Computed values

With optB88-vdW, we obtain for cubic AlCoMnSi in F-43m (uniaxially strained by +0.75% along [111]) a Fermi velocity averaged over the Fermi surface of 3.269 10⁵ m/s, an E_strained − E_unstrained of 0.533 meV/atom and a uniaxial stress (tension positive) of 2.033 GPa.
With PBE+SOC, we obtain for rock-salt silver fluoride in Fm-3m a Fermi velocity averaged over the Fermi surface of 2.065 10⁵ m/s.
Calculations on tetragonal NbTiN2 in P4/mmm with WC (remark: doubtful) yield a Fermi velocity averaged over the Fermi surface of 7.660 10⁵ m/s.
With rVV10, we obtain for L12 PbPt3 (remark: doubtful) a Fermi velocity averaged over the Fermi surface of 2.860 10⁵ m/s.
With LDA, we obtain for hexagonal zinc germanium nitride (ZnGeN2) in P-6m2 (lattice parameters set to ZnSiN2 values) a Fermi velocity averaged over the Fermi surface of 4.468 10⁵ m/s.
Calculations on hexagonal hafnium nitride (HfN) in P63/mmc (initial structure: P63/mmc) with GGA-PBE (remark: doubtful) yield a Fermi velocity averaged over the Fermi surface of 5.077 10⁵ m/s.
Calculations on SnGe in C2/m (+4.5% biaxial strain in the (010) plane) with rSCAN (remark: doubtful) yield a Fermi velocity averaged over the Fermi surface of 9.876 10⁵ m/s.
With rev-vdW-DF2, we obtain for rhombohedral ZrBaO2 in R3m (uniaxially strained by -3% along [0001]) a Fermi velocity averaged over the Fermi surface of 2.021 10⁵ m/s, an E_strained − E_unstrained of 5.518 meV/atom and a uniaxial stress (tension positive) of -2.707 GPa.
With r²SCAN+rVV10, we obtain for MoTiN2 in P4/mmm a Fermi velocity averaged over the Fermi surface of 5.614 10⁵ m/s.
With r²SCAN, we obtain for rhombohedral Bi2SnPb in R3m (at 6 GPa) (remark: doubtful) a Fermi velocity averaged over the Fermi surface of 10.34 10⁵ m/s.
With r²SCAN, we obtain for hexagonal CuNb in P63/mmc a Fermi velocity averaged over the Fermi surface of 2.780 10⁵ m/s.
With GGA-PBE, we obtain for trigonal Mo2GeC in P3m1 a Fermi velocity averaged over the Fermi surface of 2.349 10⁵ m/s.
Calculations on L11 CuNi in R-3m with WC yield a Fermi velocity averaged over the Fermi surface of 3.506 10⁵ m/s and a largest on-site spin moment of 0.201 μ_B.
Calculations on hexagonal nickel(II) sulfide with GGA-PBEsol (remark: doubtful) yield a Fermi velocity averaged over the Fermi surface of 3.549 10⁵ m/s.
Calculations on AlBAsSb in R3m with r²SCAN+rVV10 (remark: doubtful) yield a Fermi velocity averaged over the Fermi surface of 10.33 10⁵ m/s.
With WC, we obtain for trigonal NbTaP2 in P3m1 a Fermi velocity averaged over the Fermi surface of 2.201 10⁵ m/s.